Computed values

PBEsol on rescaled r2SCAN geometries gives a free-standing 0.2 nm thick (100) film of Nb3Al [Pm-3n] (1 atomic layer, both faces Al/Nb-terminated, 300 K, current along the less conductive in-plane <100> axis) (remark: not checked against measurements; functionals differ widely on its moments) a ballistic-limit G/W of 1.66 G₀/nm, a ballistic electrical conductance divided by cross-section area of 0.662 ×10¹⁵ S/m², a ballistic conductance per unit area relative to bulk of 0.685, a conductivity ratio σ/σ<sub>bulk</sub> assuming equal, constant relaxation times of 0.938 and a G↑/(G↑ + G↓) in the ballistic limit (↑ = majority spin) of 29 %.

r2SCAN gives a freestanding 0.74-nm-thick (10-11)-oriented thin film of VSi<sub>2</sub> [P6<sub>2</sub>22] (16 atomic planes, both surfaces truncated at the Si plane 0.60 Å above the next Si plane, current in the [1-210] direction at 300 K) (remark: not checked against measurements; magnetic here, unlike the bulk, perhaps spuriously; functionals differ widely on its moments) a ballistic conductance per width G/W at -0.2 eV relative to the Fermi level of 2.76 G₀/nm, a ballistic conductance per width G/W at -0.1 eV relative to the Fermi level of 2.34 G₀/nm, a ballistic conductance per width G/W at +0.1 eV relative to the Fermi level of 2.31 G₀/nm and a ballistic conductance per width G/W at +0.2 eV relative to the Fermi level of 2.29 G₀/nm.

PBEsol on rescaled r2SCAN geometries gives a freestanding 0.47-nm-thick (110)-oriented thin film of TaN [Fm-3m] (3-atomic-layer film with current flowing along [001] at 300 K) (remark: not checked against measurements; functionals differ widely on its moments) a ballistic conductance per width G/W at -0.2 eV relative to the Fermi level of 5.53 G₀/nm, a ballistic conductance per width G/W at -0.1 eV relative to the Fermi level of 5.74 G₀/nm, a ballistic conductance per width G/W at +0.1 eV relative to the Fermi level of 6.12 G₀/nm and a ballistic conductance per width G/W at +0.2 eV relative to the Fermi level of 5.64 G₀/nm.

RPBE on rescaled r2SCAN geometries predicts that a free-standing 1.24 nm thick (111) film of TiSi2 [Fddd] (with a the shortest axis and c the longest, 20 atomic layers, both faces Si-terminated and cut 0.28 Å above the next Si layer, with 4.4 N atoms/nm² adsorbed in an ordered layer on the top face, 300 K, current along [10-1]) (remark: not checked against measurements) has a ballistic conductance per width G/W at -0.2 eV relative to the Fermi level of 6.29 G₀/nm, a ballistic conductance per width G/W at -0.1 eV relative to the Fermi level of 6.30 G₀/nm, a ballistic conductance per width G/W at +0.1 eV relative to the Fermi level of 5.07 G₀/nm and a ballistic conductance per width G/W at +0.2 eV relative to the Fermi level of 4.64 G₀/nm.